Formula & Symmetry & Functional & Result \\
\hline
Zr$_{12}$AuIn$_{3}$ & P4/mmm, #123 & DFT (r2SCAN) & ρλ product along the least favorable axis 19.5 ×10⁻¹⁶ Ω m² \\
Y$_{2}$Fe$_{3}$Ru & P6$_{3}$/mmc, #194 & DFT (r2SCAN) & ρλ product along the least favorable axis 27.5 ×10⁻¹⁶ Ω m²; spin polarization of the current 55 % \\